DFT results

r2SCAN+D4 gives neutral V_Te in monoclinic CdHg2STe2 (space group C2) (24 atoms per supercell, pure elements as reference) (remark: doubtful: it includes the strain energy of another functional's geometry) a defect formation energy of 1.50 eV.